First-principles data

[HSE06 on r2SCAN+rVV10 geometries] free-standing (100) slab of antipolar orthorhombic (Pbca) HfO2 with 6 cation layers, indexed on a 10.0 × 5.2 × 5.0 Å cell, with 2 × (O replaced by NH) on each face per 26 Å² cell (remark: not checked against measurements; sensitive to the arrangement of H; the k-mesh can miss a band edge): electron affinity (from the bulk band edge, mean of both faces) = 0.94 eV
[rev-vdW-DF2] Al(CH3)2I on the Al-terminated (110) surface of Al3Ta (remark: some starts fell apart, so it may be short-lived): zero-point energy change on adsorption = 0.01 eV, net Bader charge on the adsorbate = -0.84 e, work function change on adsorption (one adsorbate per 1.4 nm²) = 0.11 eV, highest harmonic wavenumber of the adsorbate = 3004 cm-1
[rev-vdW-DF2] reaction 2 Ni(Me-amd)2(g) + 1/2 Si2H6(g) → Ni2Si(s) + 4 CH3CHNCH3(g) + 4 HCN(g) + 7/2 H2(g), Me-amd: N,N'-dimethylacetamidinate (remark: this method missed its lab check, putting depositions too far uphill): electronic reaction energy = 3.91 eV, reaction free energy with each gas at 1 bar (200 °C) = -3.25 eV, reaction free energy with each gas at 1 bar (300 °C) = -4.53 eV, reaction free energy with each gas at 1 bar (400 °C) = -5.81 eV
[optB88-vdW//rev-vdW-DF2] CF3CHO/Rh(111) adsorption system (remark: the same calculation in rev-vdW-DF2 missed its lab check on binding energies): harmonic free energy of adsorption at 10 Pa (200 °C) = 0.11 eV, harmonic free energy of adsorption at 10 Pa (300 °C) = 0.40 eV, harmonic free energy of adsorption at 10 Pa (400 °C) = 0.68 eV
[transition-state theory on HSE06-D3(BJ)//r2SCAN+rVV10] methylated a-SiO2 representing SiOCH, with surface densities of 2.8 nm⁻² for Si-CH3 and 1.4 nm⁻² for OH, reaction O-H* + GeH4 → O-GeH3* + H2, 1.45 nm² cell, gas at 10 Pa (remark: not checked against measurements; one patch of a glass that a learned potential made; the slab may have a lower form): log10 of the rate constant of desorption of the gaseous product in s⁻¹ (250 °C) = 12.3
[r2SCAN+rVV10] substrate-free film of 5 cation layers cut parallel to (10-10) from a wurtzite-type ZnO crystal (P63mc), bare (remark: not checked against measurements; the k-mesh can miss a band edge): electron affinity (from the bulk band edge, mean of both faces) = 5.08 eV
[LAK on r2SCAN+rVV10 geometries] hexagonal MoS2 (2H, P63/mmc) with 12.5% Ta occupancy of the Mo site (2.3×10²¹ Ta atoms/cm³), bulk layered crystal, periodic array of neutral dopants, at the undoped r2SCAN+rVV10 lattice, no spin-orbit coupling (remark: not checked against measurements): Fermi level below the valence band edge (undoped host with as many holes in rigid bands) = 0.719 eV, density of states at the Fermi level (undoped host with as many holes in rigid bands) = 8e+21 per eV per cm³
[DFT-LDA] ZrO2:La (12.5 cat%) in the monoclinic P21/c phase with compensating V_O on 3.12% of sites, clamped to the polar phase's (001) plane at +2% biaxial strain, in its own lowest orientation, one quasi-random Zr28La4O62 cell (remark: not checked against measurements): mean static permittivity (at fixed strain) = 20.3, static permittivity normal to the film (at fixed strain, with its long axis in the film's plane and its twofold axis in the film's plane) = 22.6, mean optical permittivity = 5.18, lowest principal static permittivity (at fixed strain) = 17.7, middle principal static permittivity (at fixed strain) = 20.7, highest principal static permittivity (at fixed strain) = 22.6
[DLPNO-CCSD(T)/CBS//B3LYP-D4 plus ωB97M-V/SMD solvation] the aqueous cleavage of the Si-N bond of Si(NHSiH3)2(OH)-NHSiH3 (a cluster model of silicon nitride) by F⁻, 3 further explicit waters, etchant at 1 mol/L, associative path (remark: this method missed its lab check): Gibbs energy of the reactant complex relative to the separated reactants (25 °C) = 29.7 kJ/mol, Gibbs energy of the first transition state relative to the separated reactants (Si-F forms, 25 °C) = 53.2 kJ/mol, Gibbs energy of the first intermediate relative to the separated reactants (adduct, 25 °C) = 29.5 kJ/mol, Gibbs energy of the second intermediate relative to the separated reactants (adduct, 25 °C) = 70.6 kJ/mol, Gibbs energy of the product complex relative to the separated reactants (25 °C) = 5.2 kJ/mol
[r2SCAN-D4//ωB97X-D3(BJ)] gas-phase dissociative ionization e⁻ + ZnMe(CH2SiMe3) → Zn(CH2SiMe3) + CH3⁺ + 2 e⁻ (remark: not checked against measurements): thermochemical threshold energy at 0 K = 13.07 eV
[B2GP-PLYP-D3(BJ)//ωB97X-D3(BJ)] gaseous Ru(C6H6)(C4H6), name: (benzene)(butadiene)ruthenium (remark: not checked against measurements): vertical ionization energy = 7.18 eV, adiabatic ionization energy = 6.63 eV
[GGA-PBEsol] anatase TiO2 co-doped with 1 Al on Ti and 1 Cl on O sites per 8 formula units, lowest arrangement found, stress-free (remark: the same calculation in r2SCAN+rVV10 missed its lab check; these methods wrongly put other TiO2 phases below rutile): energy relative to the rutile phase = 5.3 meV per formula unit
[scalar-relativistic r2SCAN] an isolated pair of neutral Rb and Zr atoms, lowest electronic state found: energy of the next electron configuration found above the lowest (1.2 Å apart) = 0.41 eV, energy of the next electron configuration found above the lowest (1.3 Å apart) = 0.18 eV, energy of the next electron configuration found above the lowest (1.4 Å apart) = 0.31 eV, energy of the next electron configuration found above the lowest (1.6 Å apart) = 0.27 eV, energy of the next electron configuration found above the lowest (1.8 Å apart) = 0.35 eV, energy of the next electron configuration found above the lowest (2 Å apart) = 0.31 eV
[RPBE//r2SCAN+rVV10] periodic bulk crystal of MgF2 (P42/mnm), etch reaction MgF2(s) + HBr(g) → MgFBr(g) + HF(g) (remark: only r2SCAN+rVV10 has a lab check's verdict): overall reaction energy per atom removed = 2.77 eV
[r2SCAN+rVV10//rev-vdW-DF2] CH2CHCHCH2/Ru(10-11) adsorption system (remark: the same calculation in rev-vdW-DF2 missed its lab check on binding energies): harmonic free energy of adsorption at 10 Pa (200 °C) = -1.88 eV, harmonic free energy of adsorption at 10 Pa (300 °C) = -1.59 eV, harmonic free energy of adsorption at 10 Pa (400 °C) = -1.31 eV
[rev-vdW-DF2] BI3(ads) → BI2(ads) + I(ads) on Mo(110) at a B precoverage of 23.2 nm⁻², 1.12 nm² cell: B-I distance in the transition state (breaking bond) = 2.98 Å, magnitude of the transition state's imaginary frequency (rigid slab) = 51 cm-1, net Bader charge on the adsorbate in the transition state = -0.03 e, zero-point correction to the forward barrier = 0.00 eV
[transition-state theory on rev-vdW-DF2//r2SCAN+rVV10 (no better than guessing on published processes)] disordered RuO2 layer on Ru(0001), with 3.8 OH per nm² (a model of ruthenium's native oxide) versus amorphous SiO2 with 4.1 OH per nm², initial uptake of HfCl4 after the inhibitor acetylacetone (enol) (100 Pa; a layer with a one-molecule gap in each cell wherever it stays), precursor at 10 Pa (remark: this method missed its lab check on sticking probabilities; first steps on ideal surfaces, not a film's selectivity; one patch of a glass that a learned potential made; the slab has a lower form; this approach missed its lab check on selectivity; uptake on oxidised Ru is rough): log10 of the uptake rate on oxidised Ru over that on SiO2 (150 °C) = 0.1, log10 of the uptake rate on oxidised Ru over that on SiO2 (250 °C) = 0.4, log10 of the uptake rate on oxidised Ru over that on SiO2 (350 °C) = 1.0
[LAK on r2SCAN geometries] amorphous gallium-zinc oxide (1:1 Ga:Zn), O atom (bonded to 1 Ga and 3 Zn; 2.66 Å from the defect) at interstitial H (charge -1; as H on metal; nearest metals Zn at 1.6 Å, Ga at 2.6 Å, Zn at 2.6 Å, Zn at 3.0 Å and Ga at 3.1 Å) (remark: such values missed their lab check; a learned potential made the glass; usually not the lowest form at this charge): quadrupole coupling C_Q of ¹⁷O = 1.88 MHz
[r2SCAN+rVV10] As_B defect in a freestanding h-BN monolayer: most stable charge with Fermi level in mid gap = 0.00 e
[ωB97M-V//PBE0-D3(BJ)] gas-phase reaction AlMe2(OMe) → AlHMe2 + HCHO (remark: not checked against measurements; the saddle lies below the separated products): activation enthalpy at 298 K (one step) = 189.1 kJ/mol, Gibbs energy of activation at 298 K and 1 bar (one step) = 193 kJ/mol, Gibbs energy of activation at 500 K and 1 bar (one step) = 194 kJ/mol, Gibbs energy of activation at 700 K and 1 bar (one step) = 195 kJ/mol
[HSE06 hybrid DFT] cubic boron arsenide, Zn-on-B substitution, with the pure elements as reservoirs (remark: not checked against measurements): formation energy with Fermi level in mid gap = 1.51 eV, most stable charge with Fermi level in mid gap = -1 e, formation energy with Fermi level at valence band top (charge 0) = 2.04 eV, formation energy with Fermi level at valence band top (charge -1) = 2.42 eV
[PBEsol ΔSCF on r2SCAN+rVV10 geometries] adsorbate-free Ir(111), C atom (bonded to H and 2 C, and to Ir of the surface; one of 4 alike) of intact adsorbed benzotriazole, coverage 0.98 per nm² (remark: not checked against measurements): core-level C 1s binding-energy shift (relative to C bonded to H and 2 C in gaseous benzotriazole, 1.38 and 1.41 Å from its heavy neighbours, after adding the adsorbate-free surface's work function) = -0.42 eV
[GGA-PBEsol] Sc-doped, O-deficient Pca2_1 HfO2 with Sc on 6.25% of cation sites and O vacancies on 1.56% (charge-compensating) plus 3.12% (uncompensated) of the O sites, stress-free, one quasi-random Hf30Sc2O61 cell, single domain, axis 1 the long one and 3 along the polarization as counted from fluorite (remark: not checked against measurements): elastic constant C11 = 364 GPa, elastic constant C22 = 369 GPa, elastic constant C33 = 363 GPa, elastic constant C23 = 126 GPa, elastic constant C13 = 116 GPa, elastic constant C12 = 147 GPa
[r2SCAN ΔSCF on HSE06 geometries] o-Hf0.5Zr0.5O2(100)/a-Al2O3 heterostructure, O atom (bonded to 3 Al at 1.76 to 1.88 Å; 4.9 Å into the amorphous Al2O3 from the interface) in a stack (remark: atoms' shifts narrowly missed their lab check; one small model of the interface; the alloy is an ordered stand-in; includes this model's interface dipole): core-level O 1s binding-energy shift (relative to the mean line inside the orthorhombic Hf0.5Zr0.5O2) = 0.39 eV
[r2SCAN+rVV10] (NH2 + H)/AlN(10-10) at full coverage (one NH2 atop each surface Al, one H atop each surface N), band of the rock of NH2 bonded to Al (mixed with the wag of NH2 bonded to Al; bend of NH bonded to Al and Hf; the lower in wavenumber of 2 such; one mode per cell) at the reacting site after the step N-H* + Hf(NMe2)4 → N-Hf(NMe2)3* + HNMe2, 0.9 nm² cell (remark: noisy force constants; the product may have lower forms; less sure, as it couples to atoms that were held): harmonic wavenumber = 658 cm-1
[r2SCAN meta-GGA] Σ99 (557)[1-10] symmetric tilt grain boundary in diamond-cubic Si (remark: not checked against measurements; a lower structure may exist; may depend on the cell's size): grain boundary energy = 0.493 J/m², excess volume per area = 0.24 Å
[RPBE//r2SCAN+rVV10] hydroxylated α-Al2O3(0001) with 15.3 bridging OH/nm², reaction OH* + EtSH → SEt* + H2O (surface group's replacement), 1.37 nm² cell (remark: not checked against measurements): adsorption energy before reaction (negative if bound) = 0.16 eV, reaction energy (from the separated reactants to the separated products, at the best site found) = 1.44 eV
[r2SCAN meta-GGA] rutile stannic oxide (P4_2/mnm), antimony at the tin position next to indium at the tin position (Sb_Sn–In_Sn), charge 0 (remark: such values missed their lab check): initial-state O 1s binding-energy shift from the perfect crystal (mean over 2 atoms 1.3 Å from the defect's centre) = 0.05 eV, initial-state O 1s binding-energy shift from the perfect crystal (mean over 2 atoms 2.6 Å from the defect's centre, the lower in value of 2 sorts there) = -0.37 eV, initial-state O 1s binding-energy shift from the perfect crystal (mean over 2 atoms 2.6 Å from the defect's centre, the higher in value of 2 sorts there) = 0.35 eV, initial-state O 1s binding-energy shift from the perfect crystal (mean over 2 atoms 3.4 Å from the defect's centre) = 0.50 eV, initial-state O 1s binding-energy shift from the perfect crystal (mean over 2 atoms 3.5 Å from the defect's centre) = -0.53 eV, initial-state O 1s binding-energy shift from the perfect crystal (mean over 2 atoms 3.9 Å from the defect's centre) = 0.01 eV
[r2SCAN+rVV10//rev-vdW-DF2] gaseous Cu4(C3F5O2)4 in the saturated vapor over solid Cu4(C3F5O2)4 (C3F5O2 has SMILES O=C([O-])C(F)(F)C(F)(F)F), molecular crystal, space group P-1, 2 formula units per primitive cell, an ordered model of a disordered crystal (remark: the same calculation in rev-vdW-DF2 missed its lab check on differences between like compounds; melting and decomposition are ignored; the crystal's bond lengths may be wrong, to judge by measurements; a very soft mode may overstate the entropy and pressure): mole fraction (at the temperature where the vapor pressure is 1 Torr) = 1
[rev-vdW-DF2//r2SCAN+rVV10] initially clean a-InGaZnO4 after O → 2 F exchange at 3.4 O sites per nm², reaction O(surface) + F2(g) → 2 F(surface) + 1/2 O2(g), 1.16 nm² cell (remark: not checked against measurements; a rebuilt layer, which a real surface needn't reach; one patch of a glass that a learned potential made): mean reaction energy (from zero up to this coverage) = -4.71 eV
[BEEF-vdW on rev-vdW-DF2 geometries] clean (101) facet of anatase-phase TiO2, ordered monolayer of the thiol C2H6S (R-SH → RS* + H*, R = ethyl, H* on a surface anion), 2.58 molecules per nm², 1 per cell (remark: this kind of calculation missed its lab check; such changes were mostly too negative; protons moved, so the layer isn't quite the equation's product): change in work function on coating (the step in the vacuum level, with no band bending) = -1.30 eV
[r2SCAN-D4//ωB97X-D3(BJ)] reaction RuH(CO)4(g) + e⁻ → RuH(CO)3⁻(g) + CO(g) (remark: not checked against measurements): thermochemical threshold energy at 0 K = -0.75 eV